When Al3Ti (space group P4/mmm) is calculated with r2SCAN, the ρλ along the c-axis is 9.138 10⁻¹⁶ Ω m².
When TiSiC2 (space group P-4m2) (-1% biaxial strain in the (110) plane) is calculated with BLYP, the atomic volume is 12 Å³/atom.